DFT results

PBEsol run on kotulskite (PdTe) (P6₃/mmc, No. 194), neutral palladium monovacancy (V(Pd)), 32-atom simulation cell, Pd-rich chemical potentials finished: formation energy = 0.53 eV
PBEsol run on Al1 Ga3 In4 N8 (P4̄, No. 81), neutral nitrogen monovacancy (V(N)) (next to 1 Al, 2 Ga and 1 In), 32-atom simulation cell, with respect to the elemental phases finished: formation energy = 3.03 eV
MACE-MPA-0 (machine-learned potential) run on Hf1 O8 Zr3 (P4̄2m, No. 111), neutral zirconium monovacancy (V(Zr)) (4-fold site), 24-atom simulation cell, with respect to the elemental phases finished: formation energy = 15.45 eV
r2SCAN run on Al8 Co1 Cu1 Ru2 (P4/mmm, No. 123), neutral ruthenium monovacancy (V(Ru)) (next to 8 Al and 2 Co), 24-atom simulation cell, with respect to the elemental phases finished: formation energy = 2.93 eV
PET-OMat-S (machine-learned potential) run on Mn1 Pd1 (Pm3̄m, No. 221), neutral manganese monovacancy (V(Mn)), 32-atom simulation cell, Mn-rich chemical potentials finished: formation energy = 0.92 eV
r2SCAN+rVV10 run on GaAlP2 (R3m), neutral Al vacancy, 28-atom cell, from the pure elements finished: formation energy = 3.44 eV
PBEsol run on In1 Tl5 Y2 (I4/mmm, No. 139), neutral thallium monovacancy (V(Tl)) (next to 2 In, 6 Tl and 4 Y), 32-atom simulation cell, with respect to the elemental phases (remark: doubtful: it includes the strain energy of another functional's geometry) finished: formation energy = 0.93 eV
PET-OMAD-S (machine-learned potential) run on double perovskite Sr₂AlTaO₆ (Fm3̄m, No. 225), neutral strontium monovacancy (V(Sr)), 40-atom simulation cell, with respect to the elemental phases finished: formation energy = 8.13 eV
r2SCAN+D3(BJ) run on S2 Se4 Zr3 (P3̄m1, No. 164), neutral zirconium monovacancy (V(Zr)) (next to 6 Se), 36-atom simulation cell, with respect to the elemental phases finished: formation energy = 8.25 eV
PBE run on Mo1 N2 Ta1 (P6̄m2, No. 187), neutral molybdenum monovacancy (V(Mo)), 36-atom simulation cell, with respect to the elemental phases (remark: doubtful: it includes the strain energy of another functional's geometry) finished: formation energy = -1.34 eV
r2SCAN run on Al2 Ga1 In1 O6 (R3, No. 146), neutral indium monovacancy (V(In)), 40-atom simulation cell, with respect to the elemental phases finished: formation energy = 8.41 eV
PBE+D3(BJ) run on Mo4 S1 Se7 (P3m1, No. 156), neutral molybdenum monovacancy (V(Mo)) (site 3 of 4), 36-atom simulation cell, with respect to the elemental phases finished: formation energy = 5.37 eV